Calculated properties

Calculations on monoclinic MnAu6Ag2 (space group C2/m) with DFT-r2SCAN yield a lattice constant a of 9.230 Å, a lattice constant b of 4.048 Å, a lattice constant c of 8.761 Å, a density of 15.55 g/cm³, a mean distance to the nearest neighbour of 2.865 Å and a β of the conventional cell of 108.7 °. Calculations on triclinic Sn3Ge4Si5 (space group P1) with DFT-r2SCAN yield a lattice constant a of 4.072 Å, a lattice constant b of 6.741 Å and a lattice constant c of 10.83 Å.